DFT results

AlH2(CH2CHCH2) adsorbed on Al/Ir-terminated IrAl(110)
functional: rev-vdW-DF2
remark: a bond is so stretched that an adsorbate may be little more than its pieces
ΔZPE_ads: 0.04 eV
net Bader charge of the adsorbate: 0.89 e
Δφ on adsorption at 1.02 nm² per adsorbate: -0.72 eV
highest harmonic wavenumber of the adsorbate: 3135 cm-1

silicon, hafnium interstitial defect, most stable geometry for each charge state
functional: HSE06 hybrid DFT
remark: the spin is unsure
shift of the defect formation energy on -1.5% hydrostatic volume change, q = +2, Fermi level pinned at the valence band maximum: 154 meV
shift of the defect formation energy on +1.5% hydrostatic volume change, q = +2, Fermi level pinned at the valence band maximum: -147 meV
ΔEf at -2% biaxial strain in the (001) plane, lowest-energy defect orientation, q = +2, EF = E_VBM: 422 meV
ΔEf at +2% biaxial strain in the (001) plane, lowest-energy defect orientation, q = +2, EF = E_VBM: 72 meV
change in defect formation energy at -1% strain under uniaxial stress along [110] for charge state +2, most favorable orientation, Fermi level at the VBM: 199 meV
change in defect formation energy at +1% strain under uniaxial stress along [110] for charge state +2, most favorable orientation, Fermi level at the VBM: 10 meV